## Co3NiAl4 (P4/mmm), Cu substituting for Co (site 2 of 2), 1 in 12
MS1 results
remark: doubtful
density of states within about 0.4 eV of the Fermi energy: 0.329 states/eV per atom
spin polarisation in the vicinity of the Fermi level: 5.84 %
net spin magnetic moment per cell: 3.942 μ_B
largest atomic spin magnetic moment: 1.043 μ_B

## HgZn3Te4(010) surface (Cm), 10.9 Å film
hybrid DFT (HSE06) results
mean nearest-neighbor separation: 2.645 Å
height difference between the highest and lowest nuclei in the film: 9.491 Å
shortest nearest-neighbor distance: 2.591 Å